MgTaCo2 (Fm-3m), on the lattice of MgZrCo2 by PBEsol -> density of states within about 0.2 eV of the Fermi energy 0.529 states/eV per atom, average Fermi velocity 3.354 10⁵ m/s, spin polarization near the Fermi level 62.52 %, G_Hill 74.21 GPa, Young's modulus (Voigt–Reuss–Hill average) 188.8 GPa, c11 225.5 GPa
As4Te3 (R-3m) by r²SCAN -> density of states within about 0.2 eV of the Fermi energy 0.085 states/eV per atom
Al2Mn3PdZr2 (P3m1), -0.8% biaxial strain in the (10-10) plane by PBEsol -> density of states within about 0.2 eV of the Fermi energy 1.052 states/eV per atom, spin polarization near the Fermi level -26.90 %, highest spin moment of any atom 2.844 Bohr magnetons, energy difference ΔE with respect to the unstrained lattice 1.027 meV atom⁻¹, mean in-plane stress (negative in compression) -1.284 GPa
Al2W5Ti (P-4m2) by LDA -> density of states within about 0.2 eV of the Fermi energy 0.474 states/eV per atom
Pt6Hf2B (Fm-3m) by HSE06 -> density of states within about 0.2 eV of the Fermi energy 0.571 states/eV per atom
YCaB2S6 (R-3), at 0.5 GPa by r²SCAN -> density of states within about 0.2 eV of the Fermi energy 0.701 states/eV per atom
permingeatite (Cu3SbSe4) by PBEsol -> density of states within about 0.2 eV of the Fermi energy 0.330 states/eV per atom
Pd6ZrLa (P4/mmm), +1.5% uniaxial strain along [100], other dimensions held by r2SCAN-L -> density of states within about 0.2 eV of the Fermi energy 0.197 states/eV per atom, energy difference ΔE with respect to the unstrained lattice 2.335 meV atom⁻¹, uniaxial stress σ (positive in tension) 3.007 GPa